{"formula": "Na3BiO3", "sg": "I-43m", "xc": "r2SCAN", "distance to the next valence band [eV]": 0.00}
{"formula": "C13H11N3O2", "sg": "Cc", "xc": "r2SCAN+rVV10", "distance to the next valence band [eV]": 0.00}